Calculations on an isolated sheet of BrGe<sub>2</sub>P (uniaxial strain of -1.2% parallel to the shortest primitive vector) with DFT (PBE) (remark: doubtful) yield a hole mass (harmonic mean over directions) of 0.463 m_e.
With DFT (PBE), we obtain for As<sub>2</sub>Ga<sub>3</sub>P in Cm, No. 8 (+1.2% strain applied along the [001] axis) a mean electron effective mass of 0.04 m_e.
Calculations on β-N<sub>4</sub>Si<sub>3</sub> in P6<sub>3</sub>/m, No. 176 with DFT (PBEsol) yield a lattice constant a of 7.627 Å, a lattice constant c of 2.911 Å, a density of 3.177 g/cm³, a mean distance to the nearest neighbour of 1.737 Å, a shortest distance from N to its first shell of neighbours of 1.734 Å and a longest distance from N to its first shell of neighbours of 1.741 Å. Experiment gives it a = 7.607, c = 2.91 Å (β, ceramic, sintered with BeO addition, X-ray diffraction) and a density of 3.2 g/cm³ (β, whisker).
With PET-OMat-S (machine-learned potential), we obtain for As<sub>5</sub>Co<sub>3</sub>NiSb<sub>3</sub> in Pm, No. 6 a lowest optical phonon at the zone centre (negative if imaginary) of 64.92 cm⁻¹.
Calculations on SnGeC14 in P-4m2 (+1% biaxial strain in the (001) plane) with MACE-MPA-0 (machine-learned potential) yield an energy relative to the unstrained cell of 1.978 meV/atom and a mean in-plane stress, positive in tension of 4.228 GPa.
With HSE06@PBE, we obtain for GaInSeTe in Cm, No. 8 a computed band gap of 0.66 eV.
With DFT (PBEsol), we obtain for SrCuHfO4 in I4mm (at 5 GPa) a density of states within about 0.2 eV of the Fermi level of 0.092 states/eV per atom.
With r²SCAN+D3(BJ), we obtain for Al<sub>3</sub>AsPSb in Cm, No. 8 ((001)-plane biaxial strain: +1.5%) a computed band gap of 1.24 eV.